DFT results

With r2SCAN+rVV10, we obtain for LiAgMgBr4 in Imma, orthorhombic a zz component of the Li electric-field-gradient tensor in its principal axis system of 0.048 ×10²¹ V/m², an asymmetry parameter of the electric field gradient at Li of 0.15, an absolute value of the nuclear quadrupole coupling constant of lithium of 0.047 MHz, a highest ν_NQR(Li) of 0.023 MHz, a zz component of the Ag electric-field-gradient tensor in its principal axis system of -2.50 ×10²¹ V/m² and an asymmetry parameter of the electric field gradient at Ag of 0.96.
Calculations on C14H8Li2O4 in P21/c with r2SCAN+rVV10 yield a zz component of the Li electric-field-gradient tensor in its principal axis system of -0.122 ×10²¹ V/m², an asymmetry parameter of the electric field gradient at Li of 0.38, an absolute value of the nuclear quadrupole coupling constant of lithium of 0.118 MHz and a highest ν_NQR(Li) of 0.060 MHz.
With r2SCAN, we obtain for Y5Zn2Bi in I4/mcm, tetragonal a zz component of the Zn electric-field-gradient tensor in its principal axis system of -4.80 ×10²¹ V/m², an asymmetry parameter of the electric field gradient at Zn of 0.33, an absolute value of the nuclear quadrupole coupling constant of zinc of 14.2 MHz, a highest ν_NQR(Zn) of 4.17 MHz, a zz component of the Bi electric-field-gradient tensor in its principal axis system of -16.9 ×10²¹ V/m² and an asymmetry parameter of the electric field gradient at Bi of 0.00.
Calculations on orthorhombic KMnF3 in Pnma, orthorhombic with r2SCAN+U yield a zz component of the K electric-field-gradient tensor in its principal axis system of -0.79 ×10²¹ V/m², an asymmetry parameter of the electric field gradient at K of 0.94, an absolute value of the nuclear quadrupole coupling constant of potassium of 1.15 MHz, a highest ν_NQR(K) of 0.654 MHz, a zz component of the Mn electric-field-gradient tensor in its principal axis system of 0.172 ×10²¹ V/m² and an asymmetry parameter of the electric field gradient at Mn of 0.80.
Calculations on Zr2ZnSb in P2_1/m, monoclinic with r2SCAN yield a zz component of the Zn electric-field-gradient tensor in its principal axis system of -3.68 ×10²¹ V/m², an asymmetry parameter of the electric field gradient at Zn of 0.07, an absolute value of the nuclear quadrupole coupling constant of zinc of 10.9 MHz, a highest ν_NQR(Zn) of 3.26 MHz, a zz component of the Sb electric-field-gradient tensor in its principal axis system of -5.21 ×10²¹ V/m² and an asymmetry parameter of the electric field gradient at Sb of 0.39.
Calculations on BaGa4O7 in P6_3/m, hexagonal with r2SCAN yield a zz component of the Ba electric-field-gradient tensor in its principal axis system of -14.6 ×10²¹ V/m², an asymmetry parameter of the electric field gradient at Ba of 0.00, an absolute value of the nuclear quadrupole coupling constant of barium of 83.4 MHz and a highest ν_NQR(Ba) of 41.7 MHz.
With r2SCAN+U, we obtain for FrCoTiOF5 in Imma, orthorhombic a zz component of the Ti electric-field-gradient tensor in its principal axis system of -11.5 ×10²¹ V/m², an asymmetry parameter of the electric field gradient at Ti of 0.00, an absolute value of the nuclear quadrupole coupling constant of titanium of 68.6 MHz, a highest ν_NQR(Ti) of 14.7 MHz, a zz component of the O electric-field-gradient tensor in its principal axis system of 0.138 ×10²¹ V/m² and an asymmetry parameter of the electric field gradient at O of 0.38.
With r2SCAN, we obtain for YGa2BO6 in C2/c, monoclinic a zz component of the B electric-field-gradient tensor in its principal axis system of -0.34 ×10²¹ V/m², an asymmetry parameter of the electric field gradient at B of 0.20, an absolute value of the nuclear quadrupole coupling constant of boron of 0.334 MHz and a highest ν_NQR(B) of 0.168 MHz.
Calculations on C26H24Cd2N6O14 in P-1, triclinic with r2SCAN+rVV10 yield a zz component of the Cd electric-field-gradient tensor in its principal axis system of -11.0 ×10²¹ V/m² and an asymmetry parameter of the electric field gradient at Cd of 0.20.
Calculations on VMnIr2 in Pmm2 with r2SCAN yield a zz component of the V electric-field-gradient tensor in its principal axis system of -2.76 ×10²¹ V/m², an asymmetry parameter of the electric field gradient at V of 0.30, an absolute value of the nuclear quadrupole coupling constant of vanadium of 3.48 MHz, a highest ν_NQR(V) of 0.738 MHz, a zz component of the Mn electric-field-gradient tensor in its principal axis system of -2.17 ×10²¹ V/m² and an asymmetry parameter of the electric field gradient at Mn of 0.72.
With r2SCAN, we obtain for CeRu3B2 in P6/mmm, hexagonal a zz component of the Ru electric-field-gradient tensor in its principal axis system of -7.34 ×10²¹ V/m², an asymmetry parameter of the electric field gradient at Ru of 0.99, an absolute value of the nuclear quadrupole coupling constant of ruthenium of 81.7 MHz, a highest ν_NQR(Ru) of 21.6 MHz, a zz component of the B electric-field-gradient tensor in its principal axis system of -0.11 ×10²¹ V/m² and an asymmetry parameter of the electric field gradient at B of 0.00.
With r2SCAN+U, we obtain for MgFeO(PO4) in Cc, monoclinic a zz component of the Mg electric-field-gradient tensor in its principal axis system of -2.87 ×10²¹ V/m², an asymmetry parameter of the electric field gradient at Mg of 0.29, an absolute value of the nuclear quadrupole coupling constant of magnesium of 13.8 MHz, a highest ν_NQR(Mg) of 4.07 MHz, a zz component of the Fe electric-field-gradient tensor in its principal axis system of -17.2 ×10²¹ V/m² and an asymmetry parameter of the electric field gradient at Fe of 0.16.